Simulation summary

Within DFT (r2SCAN), Ga₃MoZr (Cmmm) is found to have a net spin moment of 0.0 μB/atom.

Within r²SCAN+rVV10, Cr₂Ni₂Se₅ (I4/mmm) is found to have a largest local moment of 2.98 Bohr magnetons, a μ_0M_s of 0.28 T, an unsigned degree of spin polarisation at EF of 39 % and an energy of the lowest non-ferromagnetic order relative to the ferromagnetic state of -5 meV per magnetic atom.